Crystal & Case & Functional & Remark & Surface excess energy per unit area relative to the parent crystal, averaged over both sides [J/m2] & Energy measured from that of the bulk P21/c monoclinic structure [meV per cation] \\
\hline
substrate-free ZrO$_2$ film with a thickness of 6 cation layers, cut parallel to the (001) plane of the polar Pca21 crystal & polar axis c, with 1 × (O²⁻ added on the positive face and O²⁻ taken off on the negative face) per 27 Å² cell, faces named by its polarization as cut & one-shot HSE06 on r2SCAN+rVV10 orbitals and geometries & not checked against measurements; the film left that phase as it relaxed, and what it became depends on the search & 1.276 & 416.8 \\